Calculated properties

Zr5ZnSn3 (P63/mcm), Ag substituting for Zn, 1 in 4 by GGA-PBEsol → electronic density of states near the Fermi level (within about 0.4 eV) 0.722 states/eV per atom